Calculated properties

| Formula | Space group | Theory | Result |
|---|---|---|---|
| Te8V5 | C2/m | r²SCAN+rVV10 | calculated density 6.57 g/cm³; energy relative to competing phases 18 meV/atom; crystal binding energy relative to isolated atoms 3.99 eV per atom; N(EF) 0.39 per eV per atom |
| chalcopyrite magnesium silicon arsenide | - | r²SCAN+rVV10 | calculated density 3.63 g/cm³; energy relative to competing phases -22 meV/atom; crystal binding energy relative to isolated atoms 3.60 eV per atom |
| TiV3Zn2C2 | P3m1 | DFT (r2SCAN) | calculated density 6.00 g/cm³; energy relative to competing phases 43 meV/atom; N(EF) 0.66 per eV per atom |
| CrFe3B2 | Fmm2 | revTPSS | calculated density 7.67 g/cm³; N(EF) 0.70 per eV per atom |
| Ag2AlGaO4 | P-3m1 | DFT (r2SCAN) | calculated density 6.80 g/cm³; energy relative to competing phases 9 meV/atom; crystal binding energy relative to isolated atoms 4.72 eV per atom |
| Bi2LiRh | P-3m1 | DFT (r2SCAN) | calculated density 9.67 g/cm³; energy relative to competing phases 42 meV/atom; crystal binding energy relative to isolated atoms 3.21 eV per atom; N(EF) 0.51 per eV per atom |
| Hf2BN | Cmcm | DFT (r2SCAN) | calculated density 12.91 g/cm³; energy relative to competing phases 63 meV/atom; crystal binding energy relative to isolated atoms 7.27 eV per atom; N(EF) 0.24 per eV per atom |
| ordered InTe0.5Se0.5 | R3m | r²SCAN+rVV10 | calculated density 5.56 g/cm³; energy relative to competing phases 19 meV/atom; crystal binding energy relative to isolated atoms 3.15 eV per atom |